Simulation summary

[DFT-PBEsol] Mn5Al (space group Cmmm): enthalpy of formation = -0.12 eV/atom
[DFT-r2SCAN] NiAg2Cu2Ir2 (space group Cm) (remark: doubtful: the cell and its end members may not have kept one structure): ΔH_mix relative to NiAg2Cu4 (Cm) and NiAg2Ir4 (Cm) = 82.02 meV per atom
[BEEF-vdW] Y6AuAg5 (space group P2/m), (001) slab, 22.8 Å thick film (remark: doubtful: it includes the strain energy of another functional's geometry): E_surf = 1.06 J/m2
[DFT-r2SCAN] Ca3N2 (space group C2/m), C(N) (site 2 of 3), 1/12 substitution: M_tot per cell = 1 Bohr magnetons